Calculated properties

* ZrTiAs2 (space group P-6m2), P-6m2 order with 9% unlike pairs: LAK (remark: doubtful: it includes the strain energy of another functional's geometry) relative energy vs. the P-6m2 ordering with 27% heteroatomic pairs 4.154 meV/atom